DFT results

Q: What does RPBE harmonic vibrations give for Ni3Zn/Co/Ni(111) at +2% strain, 210 °C?
A: The C–O stretching frequency of atop CO is 2027 cm⁻¹.